Simulation summary

We ran DFT (r2SCAN) on monoclinic CaZnTeO5(1 1 0) in C2/c (10.1 Å thick film) and found that its γ_surf is 0.79 J/m^2.
We ran hybrid DFT (HSE06) on tetragonal Cd2SnSiP4(1 0 0) in I-4 (14.4 Å thick film) and found that its γ_surf is 0.86 J/m^2.
We ran hybrid DFT (HSE06) on tetragonal La3Zn2(1 0 1) in I4/mmm (3.7 Å thick film) (remark: doubtful: it includes the strain energy of another functional's geometry) and found that its γ_surf is 0.91 J/m^2.
We ran BEEF-vdW on monoclinic CuSnBiTe3(1 0 0) in P2_1/m (9.0 Å thick film) (remark: doubtful: it includes the strain energy of another functional's geometry) and found that its γ_surf is 0.29 J/m^2.
We ran DFT (LDA) on the (001) surface of TlO4Br in Pnma (7.6 Å film) and found that its γ_surf is 0.23 J/m^2.
We ran DFT-PBEsol on beta-Pu2O3(0001) (11.7 Å thick film) and found that its γ_surf is 0.84 J/m^2.
When tetragonal Pb2FeTaO6(1 0 0) in I4/m (5.6 Å thick film) is calculated with DFT (r2SCAN) (remark: not the ground state), the γ_surf is 0.47 J/m^2.
We ran EAM (force field) on the (110) surface of TiFeCuAl in F-43m (8.3 Å film) and found that its γ_surf is 1.45 J/m^2.
When hexagonal YIrBi(10-10) in P-62m (6.6 Å thick film) is calculated with DFT (r2SCAN), the γ_surf is 1.07 J/m^2.
When rhombohedral Hg3ZnSe2Te2(11-20) in R3m (8.8 Å thick film) is calculated with DFT (r2SCAN), the γ_surf is 0.10 J/m^2.
We ran DFT-PBEsol on tetragonal LaCoSb2(1 0 0) in P4/nmm (8.7 Å thick film) and found that its γ_surf is 0.91 J/m^2.
We ran PET-OMat-S (machine-learned potential) on tetragonal Mg7InSn2(1 0 0) in I4/mmm (7.2 Å thick film) and found that its γ_surf is 0.54 J/m^2.